Q: What does mBEEF give for Hf$_2$TiTaS$_2$Te$_5$Se (Pm) (remark: doubtful: it includes the strain energy of another functional's geometry)?
A: The E$_f$ is -0.92 eV/atom.

Task: estimate the MACE-MPA-0 (machine-learned potential) result for Y$_2$FeGa$_6$ (Fm$\bar{3}$m).
Answer: bulk modulus B$_0$ 78 GPa

Task: estimate the DFT-PBEsol result for the (0 0 1) surface of Ti$_2$Co$_7$ (Fmmm) (11.6 Å film).
Answer: average nearest-neighbor distance ⟨d$_{NN}$⟩ 2.345 Å, z$_{max}$ − z$_{min}$ of the slab's atomic positions 9.791 Å and closest atom–atom distance 2.192 Å

Task: estimate the SCAN+rVV10 result for neutral antisite platinum on the gallium sublattice in Pt$_4$GaSn (P4/mmm) (24-atom cell, from the pure elements) (remark: doubtful: it includes the strain energy of another functional's geometry).
Answer: E$_f$ 2.81 eV

Q: What does r2SCAN+rVV10 give for Fe4Pt (I4/m)?
A: The DOS near E$_F$ (about ±0.2 eV) is 0.508 states/eV per atom, the spin polarization near the Fermi level is -53.04 % and the maximum site-projected spin moment is 2.969 μ_B.

Q: What does DFT (r2SCAN) give for ZnSnAsSb (Cc)?
A: The mean atomic volume is 28.3 Å³ per atom.

Task: estimate the PET-MAD-S 1.6 (machine-learned potential) result for Cd2Hg3S2Se3 (Cm).
Answer: bulk modulus B$_0$ 50 GPa

Q: What does hybrid DFT (HSE06) give for KCuS (P6$_3$/mmc)?
A: The calculated largest E$_g$ near the Fermi energy is 1.662 eV and the calculated HOMO-LUMO energy gap ΔE$_{HL}$ is 1.662 eV.

Q: What does DFT-PBEsol give for Ge$_3$SiC$_4$ (Cm)?
A: The mean atomic volume is 11.9 Å³ per atom.

Task: estimate the optB88-vdW result for bismuth on the scandium site (next to 3 Sb, 2 Sc and 3 Te) in Sc$_{10}$Sb$_3$Te$_3$ (P$\bar{6}$2m) (1 in 20).
Answer: DOS near E$_F$ (about ±0.4 eV) 0.858 states/eV per atom

Q: What does r2SCAN+D3(BJ)-ATM+SOC give for a neutral zirconium-site vacancy in ZrNb$_5$N$_6$ (R32) (48-atom cell)?
A: The DOS near E$_F$ (about ±0.4 eV) is 0.278 states/eV per atom.

Q: What does DFT-PBEsol give for the (11$\bar{2}$0) surface of Mg$_2$SeTe (R3m) (6.6 Å film)?
A: The ionisation energy is 5.74 eV.